Simulation summary

NiCu3 (P-6m2)
functional: PBEsol
lattice parameter a: 2.490 Å
lattice constant c: 8.221 Å
ρ_calc: 9.379 g/cc
mean distance to the closest neighbouring atom: 2.490 Å

Ir1 Nb1 (P4/mmm, no. 123)
functional: vdW-DF-cx
in-plane ρλ product: 5.594 10⁻¹⁶ Ω m²
ρλ along the c-axis: 6.077 10⁻¹⁶ Ω m²